Computed values

Cs2TlCuSnTe4 (P212121); r2SCAN; calculated density: 5.52 g/cc; decomposition energy (negative if stable): 27 meV/atom; E_coh: 2.83 eV per atom
CuSc2Te4 (Fd-3m); r2SCAN; calculated density: 5.47 g/cc; decomposition energy (negative if stable): 30 meV/atom; E_coh: 4.03 eV per atom; DOS at the Fermi level: 0.34 per eV per atom
Sc3O4 (Cmcm); r2SCAN; calculated density: 4.26 g/cc; E_coh: 6.97 eV per atom; DOS at the Fermi level: 0.199 per eV per atom
Gd2Mo2O7 (I41/a); r2SCAN+U; calculated density: 7.35 g/cc; decomposition energy (negative if stable): -30 meV/atom
Na2Sb5O12 (R3); r2SCAN; calculated density: 5.44 g/cc; decomposition energy (negative if stable): 115 meV/atom; E_coh: 4.11 eV per atom; DOS at the Fermi level: 0.43 per eV per atom
K2Ge2O3 (R-3m); r2SCAN+rVV10; calculated density: 3.58 g/cc; decomposition energy (negative if stable): 60 meV/atom; E_coh: 4.28 eV per atom
KInP2 (P21); r2SCAN+rVV10; calculated density: 3.22 g/cc; decomposition energy (negative if stable): 19 meV/atom; E_coh: 3.13 eV per atom
AgZn2Al (P-6m2); r2SCAN; calculated density: 7.08 g/cc; E_coh: 2.34 eV per atom; DOS at the Fermi level: 0.232 per eV per atom
BaCoN (Pnma); r2SCAN; calculated density: 5.62 g/cc; decomposition energy (negative if stable): -71 meV/atom; E_coh: 4.40 eV per atom
Y5Mo2O12 (C2); r2SCAN+U; calculated density: 5.48 g/cc; decomposition energy (negative if stable): -6 meV/atom
Hg3As4O8 (P21/c); r2SCAN+rVV10; calculated density: 5.92 g/cc; decomposition energy (negative if stable): 97 meV/atom; E_coh: 3.45 eV per atom
PoO2 (Fm-3m); r2SCAN; calculated density: 9.85 g/cc; decomposition energy (negative if stable): 71 meV/atom; E_coh: 3.60 eV per atom [measured: density 8.9 g/cm³]